DFT results

We ran PET-OMAD-S+D3(BJ) (machine-learned potential) on monoclinic Bi5Sb3Te3Se3 (space group Cm) and found that its isotropic shear modulus μ (Hill approximation) is 17.64 GPa, its E_VRH is 47.30 GPa, its ω_max(Γ) of the simulation cell is 161.9 cm^-1 and its E_mix (ref. Bi8Te3Se3 and Sb8Te3Se3, both C2/m) is 13.22 meV per atom.